{"formula": "Hf(CN2)2", "sg": "Pbcn", "xc": "r2SCAN", "magnetic moment per atom [μB per atom]": 0.0}
{"formula": "Cu5V2O8", "sg": "P-4", "xc": "r2SCAN+U", "magnetic moment per atom [μB per atom]": 0.1}
{"formula": "Sc5Si2S3", "sg": "Cmmm", "xc": "r2SCAN", "magnetic moment per atom [μB per atom]": 0.0}
{"formula": "CoNi3Si8", "sg": "Cmmm", "xc": "r2SCAN", "magnetic moment per atom [μB per atom]": 0.0}